Task: estimate the SG4 result for Ba3SnS4 (Pmm2) (at 8 GPa).
Answer: calculated energy band gap 0.9 eV

Q: What does LDA give for NaK2F3 (I4/mmm, tetragonal)?
A: The incompressibility is 49 GPa.

Task: estimate the r2SCAN result for SrSb2SnO6 (R3, rhombohedral) (remark: doubtful; without LO-TO splitting).
Answer: highest-frequency Γ mode without LO–TO splitting 712 cm^-1

Q: What does r2SCAN give for GaAl2P2As (I-4m2, tetragonal) (remark: without LO-TO splitting)?
A: The highest-frequency Γ mode without LO–TO splitting is 450 cm^-1.

Task: estimate the PBEsol+DMFT result for hexagonal ZnTiO3 (+0.75% uniaxial deformation along [0001]).
Answer: maximum dynamically screened moment of a d shell in the paramagnetic state 0.000 μ_B and highest instantaneous on-site magnetic moment of the d electrons 1.173 μ_B

Q: What does PET-MAD-S 1.6 (machine-learned potential) give for ordered CdS0.25Te0.75 (Pmm2, orthorhombic)?
A: The average volume per atom is 33 A^3/atom.

Q: What does r2SCAN give for 1T-SiTe2 (keeping the AsTe2 lattice)?
A: The ρλ along the c-axis is 9.431 10⁻¹⁶ Ω m².

Task: estimate the PET-OMAD-S (machine-learned potential) result for Ba2IrCu (R3m, rhombohedral) ((0001) biaxial strain, ε = +1.5%).
Answer: average volume per atom 35 A^3/atom